DFT results

Formula  System  Functional  Remark  Result
surface reaction NH3_ads → NH2_ads + H_ads on Mo(321) with 9.0 × 10¹⁴ cm⁻² of preadsorbed CO  1.11 nm² cell  harmonic transition-state theory on r2SCAN+rVV10//rev-vdW-DF2  the same calculation in rev-vdW-DF2 missed its lab check on clean surfaces' barriers; the layer has a lower arrangement that the search missed; the search may have missed a lower arrangement of the layer  log10 of the forward rate coefficient in s⁻¹ at 200 °C 0.8; log10 of the forward rate coefficient in s⁻¹ at 300 °C 2.8; log10 of the forward rate coefficient in s⁻¹ at 400 °C 4.2
the reaction SiH3CH3* → SiH2CH3* + H* on Si-terminated Mo5Si3(110)  -  harmonic transition-state theory on optB88-vdW//rev-vdW-DF2  the same calculation in rev-vdW-DF2 missed its lab check on barriers; the barrier may be too low, as DFT didn't follow the whole path; it probably has a faster way to split  log10 of the forward rate coefficient in s⁻¹ at 200 °C 12.7; log10 of the forward rate coefficient in s⁻¹ at 300 °C 12.7; log10 of the forward rate coefficient in s⁻¹ at 400 °C 12.7; 300 °C reverse rate constant per site at unit coverages, log10(k/s⁻¹) 6.3; log₁₀ of the surface reaction probability per collision from the gas phase at 300 °C 0.0
the reaction Rh(CH2CHCH2)(CO)2* → Rh(CH2CHCH2)(CO)* + CO* on Rh(111) precovered with 9.9 H per nm²  1.01 nm² cell  harmonic transition-state theory on optB88-vdW//rev-vdW-DF2  the same calculation in rev-vdW-DF2 missed its lab check on clean surfaces' barriers; may be too fast, as any rise to the separated fragments isn't counted  log10 of the forward rate coefficient in s⁻¹ at 200 °C 10.3; log10 of the forward rate coefficient in s⁻¹ at 300 °C 10.7; log10 of the forward rate coefficient in s⁻¹ at 400 °C 10.9; log₁₀ of the reaction probability per gas-surface collision at 300 °C, without blocking by the layer 0.0
HCOOH(ads) → HCO(ads) + OH(ads) on Cp-precovered Ir(211) (1.6 (Cp) per nm²)  1.82 nm² cell  harmonic transition-state theory on optB88-vdW//rev-vdW-DF2  the same calculation in rev-vdW-DF2 missed its lab check on clean surfaces' barriers  log10 of the forward rate coefficient in s⁻¹ at 200 °C 7.6; log10 of the forward rate coefficient in s⁻¹ at 300 °C 8.3; log10 of the forward rate coefficient in s⁻¹ at 400 °C 8.8; 300 °C reverse rate constant per site at unit coverages, log10(k/s⁻¹) 1.4
the reaction CH3CHCH2* → CH3CCH2* + H* on Hf/N-terminated HfN(100)  -  harmonic transition-state theory on rev-vdW-DF2  this method missed its lab check on barriers  log10 of the forward rate coefficient in s⁻¹ at 200 °C 4.5; log10 of the forward rate coefficient in s⁻¹ at 300 °C 6.1; log10 of the forward rate coefficient in s⁻¹ at 400 °C 7.2; 300 °C reverse rate constant per site at unit coverages, log10(k/s⁻¹) 5.8; log₁₀ of the surface reaction probability per collision from the gas phase at 300 °C -3.0
surface reaction AlH(CH3)F_ads → AlH(CH3)_ads + F_ads on RuAl(110), Al/Ru termination  -  harmonic transition-state theory on RPBE//rev-vdW-DF2  -  log10 of the forward rate coefficient in s⁻¹ at 200 °C 8.1; log10 of the forward rate coefficient in s⁻¹ at 300 °C 9.2; log10 of the forward rate coefficient in s⁻¹ at 400 °C 9.9; 300 °C reverse rate constant per site at unit coverages, log10(k/s⁻¹) 13.1; log₁₀ of the surface reaction probability per collision from the gas phase at 300 °C 0.0
reaction TiCpCl3* → TiCl3* + (Cp)* on Al-terminated γ-TiAl(110) precovered with 7.3 CH3 per nm²  1.37 nm² cell  harmonic transition-state theory on RPBE//rev-vdW-DF2  the surface itself rearranges; may include the slab's own magnetism; the layer rearranges into a lower form than its reference; the saddle has no imaginary mode on a rigid slab; the program warned about an electronic state; counts from the reactant's rearranged layer; a lower path may have been missed; DFT didn't follow the whole path; may be too fast, as any rise to the separated fragments isn't counted; the reactant is unbound in this method, so this means little  log10 of the forward rate coefficient in s⁻¹ at 200 °C -5.4; log10 of the forward rate coefficient in s⁻¹ at 300 °C -2.1; log10 of the forward rate coefficient in s⁻¹ at 400 °C 0.3
CH3CHNCH3* → CH3CNCH3* + H* step on the (001) face of Al/Cu-terminated η2-CuAl, indexed with b < c < a  -  harmonic transition-state theory on RPBE//rev-vdW-DF2  -  log10 of the forward rate coefficient in s⁻¹ at 200 °C 10.3; log10 of the forward rate coefficient in s⁻¹ at 300 °C 10.8; log10 of the forward rate coefficient in s⁻¹ at 400 °C 11.2; 300 °C reverse rate constant per site at unit coverages, log10(k/s⁻¹) 8.5; log₁₀ of the surface reaction probability per collision from the gas phase at 300 °C -1.2
*CHCHCH → *C2H2 + *CH on the Al-terminated (100) facet of NiAl  -  harmonic transition-state theory on rev-vdW-DF2  this method missed its lab check on barriers; a much lower path may exist  log10 of the forward rate coefficient in s⁻¹ at 200 °C -8.2; log10 of the forward rate coefficient in s⁻¹ at 300 °C -4.5; log10 of the forward rate coefficient in s⁻¹ at 400 °C -1.9; 300 °C reverse rate constant per site at unit coverages, log10(k/s⁻¹) -2.7
Si2Cl6* → 2 SiCl3* reaction on silicon-terminated tetragonal MoSi2(112) precovered with 12.1 fluorine atoms per nm²  1.24 nm² cell  harmonic transition-state theory on r2SCAN+rVV10//rev-vdW-DF2  the same calculation in rev-vdW-DF2 missed its lab check on clean surfaces' barriers; the surface itself rearranges; may include a further rebuilding of the surface; only an estimate, as no saddle converged; may be too fast, as any rise to the separated fragments isn't counted  log10 of the forward rate coefficient in s⁻¹ at 200 °C -18.4; log10 of the forward rate coefficient in s⁻¹ at 300 °C -12.7; log10 of the forward rate coefficient in s⁻¹ at 400 °C -8.8; log₁₀ of the reaction probability per gas-surface collision at 300 °C, without blocking by the layer -24.1
Si2Cl6* → SiCl2SiCl3* + Cl* on a NiSi(111) slab (Ni/Si-terminated) with a preadsorbed Cl coverage of 5.2 nm⁻²  1.16 nm² cell  harmonic transition-state theory on r2SCAN+rVV10//rev-vdW-DF2  the same calculation in rev-vdW-DF2 missed its lab check on clean surfaces' barriers; the barrier may be too high, as the path starts above the reactants' lowest state; the layer rearranges into a higher form than its reference, and a lower one may exist; the search may have missed a lower arrangement of the layer; may be too fast, as any rise to the separated fragments isn't counted  log10 of the forward rate coefficient in s⁻¹ at 200 °C -5.4; log10 of the forward rate coefficient in s⁻¹ at 300 °C -2.3; log10 of the forward rate coefficient in s⁻¹ at 400 °C -0.2; log₁₀ of the reaction probability per gas-surface collision at 300 °C, without blocking by the layer -15.2
SiHCl3* → SiCl3* + H* on Si-terminated C54-TiSi2(111) with 10.3 Cl/nm² preadsorbed  1.36 nm² cell  harmonic transition-state theory on rev-vdW-DF2  this method missed its lab check on clean surfaces' barriers; the surface itself rearranges; the layer rearranges into a lower form than its reference; the layer has a lower arrangement that the search missed; the barrier may be too high, as the path starts above the reactants' lowest state; counts from the reactant's rearranged layer; the top may be too high, as its layer is in a higher form than the reactant's; may include a further rebuilding of the surface; a lower path, on which other bonds change too, may exist; may be too fast, as any rise to the separated fragments isn't counted  log10 of the forward rate coefficient in s⁻¹ at 200 °C -8.0; log10 of the forward rate coefficient in s⁻¹ at 300 °C -4.3; log10 of the forward rate coefficient in s⁻¹ at 400 °C -1.7
reaction H2* → 2 H* on Si-terminated MnP-type RhSi(011) (axes b < a < c) precovered with 8.8 Cl per nm²  1.58 nm² cell  harmonic transition-state theory on RPBE//rev-vdW-DF2  the reactant is unbound in this method, so this means little  log10 of the forward rate coefficient in s⁻¹ at 200 °C 12.6; log10 of the forward rate coefficient in s⁻¹ at 300 °C 12.6; log10 of the forward rate coefficient in s⁻¹ at 400 °C 12.7
the reaction Sc(MeCp)3* → Sc(cyclo[C(CH2)CHCHCHCH])(MeCp)2* + H* on Al/Sc-terminated Al3Sc(111) precovered with 6.9 H per nm²  2.03 nm² cell  harmonic transition-state theory on rev-vdW-DF2  this method missed its lab check on clean surfaces' barriers; the surface itself rearranges; the barrier may be too high, as the path starts above the reactants' lowest state; the search may have missed a lower arrangement of the layer; may be too fast, as any rise to the separated fragments isn't counted  log10 of the forward rate coefficient in s⁻¹ at 200 °C 0.4; log10 of the forward rate coefficient in s⁻¹ at 300 °C 2.5; log10 of the forward rate coefficient in s⁻¹ at 400 °C 4.1
reaction TaH2(NH2)Cp2* → TaH(NH2)Cp2* + H* on N-terminated ε-TaN(10-11)  -  harmonic transition-state theory on r2SCAN+rVV10//rev-vdW-DF2  the same calculation in rev-vdW-DF2 missed its lab check on barriers; an H atom lies under the surface at this top, so a lower path may exist  log10 of the forward rate coefficient in s⁻¹ at 200 °C 4.5; log10 of the forward rate coefficient in s⁻¹ at 300 °C 6.0; log10 of the forward rate coefficient in s⁻¹ at 400 °C 7.0
Al(CH3)3Cl_ads → Al(CH3)3_ads + Cl_ads on aluminum-terminated theta-phase CuAl2(001)  -  harmonic transition-state theory on rev-vdW-DF2  this method missed its lab check on barriers  log10 of the forward rate coefficient in s⁻¹ at 200 °C 7.0; log10 of the forward rate coefficient in s⁻¹ at 300 °C 7.7; log10 of the forward rate coefficient in s⁻¹ at 400 °C 8.2; 300 °C reverse rate constant per site at unit coverages, log10(k/s⁻¹) 6.1
reaction AlH3(N(CH3)3)* → AlH3* + N(CH3)3* on Al-terminated Al3Ti(110) precovered with 6.4 I per nm²  1.4 nm² cell  harmonic transition-state theory on rev-vdW-DF2  this method missed its lab check on clean surfaces' barriers; an adsorbed state may be short-lived; the layer has a lower arrangement that the search missed; only an estimate, as no saddle converged; may be too fast, as any rise to the separated fragments isn't counted  log10 of the forward rate coefficient in s⁻¹ at 200 °C 5.1; log10 of the forward rate coefficient in s⁻¹ at 300 °C 6.8; log10 of the forward rate coefficient in s⁻¹ at 400 °C 8.0
SiHCl3* → SiHCl2* + Cl* on Ru/Si-terminated CsCl-type RuSi(110) with 12.3 O/nm² preadsorbed  0.97 nm² cell  harmonic transition-state theory on RPBE//rev-vdW-DF2  the surface itself rearranges; the layer rearranges into a lower form than its reference; the layer has a lower arrangement that the search missed; the barrier may be too high, as the path starts above the reactants' lowest state; counts from the reactant's rearranged layer; the top may be too high, as its layer is in a higher form than the reactant's; the search may have missed a lower arrangement of the layer; may include a further rebuilding of the surface; the reactant is unbound in this method, so this means little  log10 of the forward rate coefficient in s⁻¹ at 200 °C -27.5; log10 of the forward rate coefficient in s⁻¹ at 300 °C -20.6; log10 of the forward rate coefficient in s⁻¹ at 400 °C -15.8
formation of F* and Si* from SiF* on a CoSi2(110) slab whose termination exposes both Co and Si atoms  -  harmonic transition-state theory on optB88-vdW//rev-vdW-DF2  the same calculation in rev-vdW-DF2 missed its lab check on barriers  log10 of the forward rate coefficient in s⁻¹ at 200 °C -0.5; log10 of the forward rate coefficient in s⁻¹ at 300 °C 1.9; log10 of the forward rate coefficient in s⁻¹ at 400 °C 3.5; 300 °C reverse rate constant per site at unit coverages, log10(k/s⁻¹) 5.6
reaction Ru(CH2CHCHCH2)(PhEt)* + O* → Ru(CH2CHCHCH2)* + cyclo[C(CH2CH3)CH(O)CHCHCHCH]* on Ru(10-11)  PhEt: ethylbenzene  harmonic transition-state theory on optB88-vdW//rev-vdW-DF2  the same calculation in rev-vdW-DF2 missed its lab check on barriers; an adsorbate's ring lies on the surface, and has nearly left its metal; a lower path, on which other bonds change too, may exist; further bonds break past the saddle  log10 of the forward rate constant in site⁻¹ s⁻¹ at 200 °C and unit coverages -22.0; log10 of the forward rate constant in site⁻¹ s⁻¹ at 300 °C and unit coverages -15.6; log10 of the forward rate constant in site⁻¹ s⁻¹ at 400 °C and unit coverages -11.1
the reaction AlCl3* → AlCl2* + Cl* on Al-terminated Al3Ta(110) precovered with 15.1 F per nm²  1.4 nm² cell  harmonic transition-state theory on rev-vdW-DF2  this method missed its lab check on clean surfaces' barriers; the surface itself rearranges; the layer rearranges into a lower form than its reference; it may split as it lands; counts from the reactant's rearranged layer; the search may have missed a lower arrangement of the layer; may include a further rebuilding of the surface; may be too fast, as any rise to the separated fragments isn't counted  log10 of the forward rate coefficient in s⁻¹ at 200 °C 10.6; log10 of the forward rate coefficient in s⁻¹ at 300 °C 11.0; log10 of the forward rate coefficient in s⁻¹ at 400 °C 11.2
reaction of adsorbed Al(C2H5)3 with adsorbed ZrCl4 to adsorbed Al(C2H5)3Cl and adsorbed ZrCl3 on Al-terminated D0₂₃-ZrAl3(110)  -  harmonic transition-state theory on rev-vdW-DF2  this method missed its lab check on barriers; further bonds break past the saddle  log10 of the forward rate constant in site⁻¹ s⁻¹ at 200 °C and unit coverages -2.2; log10 of the forward rate constant in site⁻¹ s⁻¹ at 300 °C and unit coverages 0.5; log10 of the forward rate constant in site⁻¹ s⁻¹ at 400 °C and unit coverages 2.4; 300 °C reverse rate constant per site at unit coverages, log10(k/s⁻¹) 7.2
reaction SiBr* → Br* + Si* on Si-terminated ZrSi2(021) (axes c < a < b)  -  harmonic transition-state theory on RPBE//rev-vdW-DF2  -  log10 of the forward rate coefficient in s⁻¹ at 200 °C 4.3; log10 of the forward rate coefficient in s⁻¹ at 300 °C 5.8; log10 of the forward rate coefficient in s⁻¹ at 400 °C 6.8; 300 °C reverse rate constant per site at unit coverages, log10(k/s⁻¹) 4.0
reaction Al(EtCp)Cl* → AlCl* + (EtCp)* on Al/Co-terminated CoAl(110)  -  harmonic transition-state theory on rev-vdW-DF2  this method missed its lab check on barriers; an adsorbate's ring lies on the surface, and has nearly left its metal  log10 of the forward rate coefficient in s⁻¹ at 200 °C 7.5; log10 of the forward rate coefficient in s⁻¹ at 300 °C 8.5; log10 of the forward rate coefficient in s⁻¹ at 400 °C 9.2